DFT results

crystal & space group & functional & energy of formation [eV per atom] \\
\hline
Ni₄BaO₈ & R3̄m & r²SCAN+U & -1.25 \\
Sr₃P₂H₄ & C2/m & r²SCAN+rVV10 & -0.81 \\
Rh₃ErSi₂ & C2/m & r²SCAN & -1.06 \\
Sc₁₅Rb₄S₂₁ & Cm & r²SCAN & -2.08 \\
Mn₈BeCa₇Te₈O₄₈ & P1 & r²SCAN+U & -1.97 \\
SrPtSb-type PtBaAs & - & r²SCAN & -1.14 \\
Cu₄PtYb & F4̄3m & r²SCAN & -0.35 \\
InGaS3 & Cmc21 & rev-vdW-DF2 & -0.66 \\
copper(II) bisulfate (Cu(HSO₄)₂) & P2₁/c & r²SCAN+U+rVV10 & -1.29 \\
VAuO₃ & Pbcm & r²SCAN & -1.68 \\
WSnLiNaN₄ & I4̄ & r²SCAN+rVV10 & -0.42 \\
BeWH₄CO₄ & P6₃mc & r²SCAN+rVV10 & -1.48 \\
SnCd₃SF₆ & P1 & r²SCAN & -2.11 \\
Hf₈YCaC₃N₇ & P2/m & r²SCAN & -1.72 \\
WTi₅Pb₁₈O₃₆ & Cm & r²SCAN+rVV10 & -1.74 \\
TaTiLi₃Si₂O₁₀ & Cmme & GGA-PBEsol & -2.76 \\